First-principles data

DFT (PBEsol) gives D022 Ni<sub>3</sub>W an in-plane ρλ product of 7.442 10⁻¹⁶ Ω m², a ρλ along the c-axis of 23.36 10⁻¹⁶ Ω m², a VRH Poisson's ratio of 0.320, a longitudinal wave velocity of the polycrystalline aggregate of 5.737 km s⁻¹, a speed of sound (shear waves, polycrystal) of 2.950 km s⁻¹ and a Debye temperature from elastic constants of 435.7 K.
r2SCAN meta-GGA predicts that NbRhZr<sub>2</sub> [No. 123] (in the unit cell of Zr<sub>2</sub>NbAu) has an in-plane ρλ product of 8.124 10⁻¹⁶ Ω m² and a ρλ along the c-axis of 12.08 10⁻¹⁶ Ω m².
DFT (PBEsol) predicts that BaCuSi<sub>2</sub> [No. 166] has an in-plane ρλ product of 16.57 10⁻¹⁶ Ω m², a ρλ along the c-axis of 26.46 10⁻¹⁶ Ω m², a VRH Poisson's ratio of 0.287, a longitudinal wave velocity of the polycrystalline aggregate of 4.808 km s⁻¹, a speed of sound (shear waves, polycrystal) of 2.627 km s⁻¹ and a Debye temperature from elastic constants of 317.1 K.
DFT (PBEsol) predicts that hcp cadmium (under an applied pressure of 3 GPa) has an in-plane ρλ product of 12.67 10⁻¹⁶ Ω m² and a ρλ along the c-axis of 10.46 10⁻¹⁶ Ω m².
DFT (PBEsol) gives Rh [P63/mmc] an in-plane ρλ product of 4.292 10⁻¹⁶ Ω m² and a ρλ along the c-axis of 3.453 10⁻¹⁶ Ω m².
r2SCAN meta-GGA predicts that MgNbPt2 [P4/mmm] has an in-plane ρλ product of 12.89 10⁻¹⁶ Ω m² and a ρλ along the c-axis of 12.78 10⁻¹⁶ Ω m².
r2SCAN meta-GGA gives Au<sub>2</sub>Pt [No. 164] an in-plane ρλ product of 8.328 10⁻¹⁶ Ω m² and a ρλ along the c-axis of 11.16 10⁻¹⁶ Ω m².
DFT (PBEsol) gives SrAg2Al2 [I4/mmm] an in-plane ρλ product of 12.56 10⁻¹⁶ Ω m², a ρλ along the c-axis of 10.91 10⁻¹⁶ Ω m², a VRH Poisson's ratio of 0.382, a longitudinal wave velocity of the polycrystalline aggregate of 3.941 km s⁻¹, a speed of sound (shear waves, polycrystal) of 1.721 km s⁻¹ and a Debye temperature from elastic constants of 207.4 K.
r2SCAN meta-GGA gives NbTaV [No. 107] an in-plane ρλ product of 4.277 10⁻¹⁶ Ω m² and a ρλ along the c-axis of 6.825 10⁻¹⁶ Ω m².
DFT-LDA predicts that platinum (Pt) [No. 166] has an in-plane ρλ product of 3.794 10⁻¹⁶ Ω m² and a ρλ along the c-axis of 5.880 10⁻¹⁶ Ω m².
DFT (PBEsol) predicts that Cu [Fm-3m] (+2% uniaxial strain along [001], other dimensions held) has an in-plane ρλ product of 6.612 10⁻¹⁶ Ω m², a ρλ along the c-axis of 6.564 10⁻¹⁶ Ω m², an E<sub>strained</sub> − E<sub>unstrained</sub> of 2.759 meV atom⁻¹ and a uniaxial stress (+ tensile, − compressive) of 3.876 GPa.
r2SCAN meta-GGA predicts that Nb<sub>2</sub>PdPt [No. 139] (in the unit cell of Nb<sub>2</sub>PtNi) has an in-plane ρλ product of 7.489 10⁻¹⁶ Ω m² and a ρλ along the c-axis of 8.136 10⁻¹⁶ Ω m².
r2SCAN meta-GGA predicts that AgB [P-3m1] has an in-plane ρλ product of 6.770 10⁻¹⁶ Ω m² and a ρλ along the c-axis of 14.18 10⁻¹⁶ Ω m².
DFT (PBEsol) predicts that AsCaNi<sub>2</sub>Si [No. 107] has an in-plane ρλ product of 12.59 10⁻¹⁶ Ω m², a ρλ along the c-axis of 11.07 10⁻¹⁶ Ω m², a VRH Poisson's ratio of 0.286, a longitudinal wave velocity of the polycrystalline aggregate of 5.727 km s⁻¹, a speed of sound (shear waves, polycrystal) of 3.133 km s⁻¹ and a Debye temperature from elastic constants of 418.9 K.
DFT (PBEsol) predicts that Ca<sub>2</sub>Ge<sub>2</sub>NiRu [No. 115] has an in-plane ρλ product of 16.46 10⁻¹⁶ Ω m², a ρλ along the c-axis of 16.57 10⁻¹⁶ Ω m², a VRH Poisson's ratio of 0.248, a longitudinal wave velocity of the polycrystalline aggregate of 4.656 km s⁻¹, a speed of sound (shear waves, polycrystal) of 2.697 km s⁻¹ and a Debye temperature from elastic constants of 332.9 K.
DFT (PBEsol) predicts that Cu<sub>3</sub>SiY<sub>2</sub> [No. 166] has an in-plane ρλ product of 16.03 10⁻¹⁶ Ω m², a ρλ along the c-axis of 12.70 10⁻¹⁶ Ω m², a VRH Poisson's ratio of 0.282, a longitudinal wave velocity of the polycrystalline aggregate of 5.111 km s⁻¹, a speed of sound (shear waves, polycrystal) of 2.815 km s⁻¹ and a Debye temperature from elastic constants of 368.5 K.
r2SCAN meta-GGA gives Mg<sub>2</sub>TiZr [No. 99] an in-plane ρλ product of 14.93 10⁻¹⁶ Ω m² and a ρλ along the c-axis of 41.25 10⁻¹⁶ Ω m².
DFT (PBEsol) predicts that SrHfIr2Al [I-4m2] has an in-plane ρλ product of 19.30 10⁻¹⁶ Ω m², a ρλ along the c-axis of 15.42 10⁻¹⁶ Ω m², a VRH Poisson's ratio of 0.349, a longitudinal wave velocity of the polycrystalline aggregate of 4.049 km s⁻¹, a speed of sound (shear waves, polycrystal) of 1.948 km s⁻¹ and a Debye temperature from elastic constants of 238.8 K.
DFT (PBEsol) predicts that AgHfPdSi<sub>2</sub> [No. 119] has an in-plane ρλ product of 16.28 10⁻¹⁶ Ω m², a ρλ along the c-axis of 13.90 10⁻¹⁶ Ω m² and a VRH Poisson's ratio of 0.377.
r2SCAN meta-GGA predicts that CdSnTe2 [R-3m] (on the lattice of MgSnTe2) has an in-plane ρλ product of 50.27 10⁻¹⁶ Ω m² and a ρλ along the c-axis of 48.16 10⁻¹⁶ Ω m².
DFT (PBEsol) predicts that AlBaCaCu [No. 160] (in the unit cell of BaCaCuGa) has an in-plane ρλ product of 21.06 10⁻¹⁶ Ω m² and a ρλ along the c-axis of 26.89 10⁻¹⁶ Ω m².
r2SCAN meta-GGA gives CuNb [No. 123] an in-plane ρλ product of 4.749 10⁻¹⁶ Ω m² and a ρλ along the c-axis of 11.55 10⁻¹⁶ Ω m².
DFT (PBEsol) predicts that GaZn [No. 166] has an in-plane ρλ product of 6.086 10⁻¹⁶ Ω m² and a ρλ along the c-axis of 10.20 10⁻¹⁶ Ω m².
r2SCAN meta-GGA predicts that L10 PtPd [P4/mmm] has an in-plane ρλ product of 4.224 10⁻¹⁶ Ω m², a ρλ along the c-axis of 4.545 10⁻¹⁶ Ω m² and an energy per atom referenced to the CuPt-type structure of 6.65 meV atom⁻¹.